ZrGeO4 in I41/a, Co substituting for Zr, 10% Co; DFT-PBEsol; net spin moment of the cell: 5 μB; largest spin moment on one atom: 3.070 μB
minium (trilead tetraoxide), substitutional manganese impurity at the lead site (3-fold site), substituted fraction x = 1/12; r²SCAN+rVV10 (remark: doubtful: the moment doesn't fit the electron count, so bands are partly filled on this k-mesh); net spin moment of the cell: 3.5 μB; largest spin moment on one atom: 3.214 μB
Sc6Zn4CdSi in Cmmm; DFT-r2SCAN; volume: 19 Å³/atom
cubic PdPtZrSc(110) in F4̄3m, 7.0 Å thick; DFT-r2SCAN; surface energy: 1.3 J/m2
tetragonal Pt₈Mn in I4/mmm; r²SCAN+rVV10; density of states within about 0.4 eV of the Fermi level: 1.017 states/eV per atom; spin polarisation near the Fermi level: 14.89 %; largest spin moment on one atom: 4.117 μB
monoclinic ordered Ga₀.₇₅Al₀.₂₅As₀.₅Sb₀.₅ in Pm, neutral arsenic antisite on the antimony site (next to 4 Ga), 32-atom cell, chemical potentials of the pure elements; DFT-PBEsol; formation energy: -0.4 eV
tetragonal GaNbHf₂(110) in P4/mmm, 9.7 Å thick; DFT-PBEsol; surface energy: 2.0 J/m2
trigonal Si₅C₃ in P3m1, neutral carbon interstitial, 32-atom simulation cell; HSEsol; density of states within about 0.4 eV of the Fermi level: 0.109 states/eV per atom
hexagonal W₃NbS₄Se₄ in P6̄m2, neutral tungsten antisite on the selenium site (site 2 of 2), 36-atom simulation cell; GFN1-xTB (tight binding) (remark: doubtful: it relaxed to a cell whose proportions differ from the given one's by over 8%); density of states within about 0.4 eV of the Fermi level: 0.436 states/eV per atom
FeSi2 in Fm-3m, (110) surface, 9.4 Å film; TM; surface energy: 1.9 J/m2
V4Al5 in I4/mmm, (001) surface, 5.3 Å film; v2-sregTM; density of states within about 0.2 eV of the Fermi level: 0.954 states/eV per atom
W3MoS6Se2 in P-6m2, neutral Se-on-S antisite (site 3 of 3), 36-atom cell, from the pure elements; PET-OMat-S (machine-learned potential) (remark: doubtful: it includes the strain energy of another functional's geometry); formation energy: 0.4 eV
tetragonal Zn₄Ag₄Au(110) in I4/mmm, 12.4 Å thick; DFT-PBEsol; density of states within about 0.2 eV of the Fermi level: 0.266 states/eV per atom
cubic Rb₃OI in Pm3̄m, substitutional sulfur impurity at the iodine site, substituted fraction x = 1/8; r²SCAN+D4; net spin moment of the cell: 1 μB; largest spin moment on one atom: 0.138 μB
monoclinic Mo₂W₃Ta₂ in C2/m, substitutional hafnium impurity at the tantalum site, substituted fraction x = 1/8; DFT (LDA); density of states within about 0.4 eV of the Fermi level: 0.595 states/eV per atom
monoclinic ordered In₀.₅Al₀.₅Se in Cc; B1WC; calculated widest gap near the Fermi level: 1.292 eV; calculated gap between filled and empty levels: 1.292 eV